Simulation summary

Crystal & Case & Theory & Remark & Result \\
\hline
SiO$_2$(101) (α-cristobalite, 4.9 single silanols/nm²) & band of the symmetric C-H stretch of CH3 bonded to N (6 modes per cell) at the reacting site after the step O-H* + Mo(NMe2)4 → O-Mo(NMe2)3* + HNMe2, lateral cell size 1.6 nm² & r2SCAN+rVV10 & not checked against measurements; the product may have lower forms & infrared intensity (per cell, field normal to the surface) 270 km/mol \\
β-Si3N4(0001) with 6.0 NH2 and 6.0 NH per nm² & band of the scissor of NH2 bonded to Si (the higher in wavenumber of 2 such; one mode per cell) at the reacting site before the step N-HfCl(NH2)2* + NH3 → N-Hf(NH2)3* + HCl (earlier: HfCl4 binds at N-H and loses Cl as HCl, then NH3 replaces the grafted group's Cl with NH2, releasing HCl (twice)), 1.5 nm² cell & GGA-PBEsol & not checked against measurements; rough, from few k-points & infrared intensity (per cell, summed over both in-plane directions) 21 km/mol \\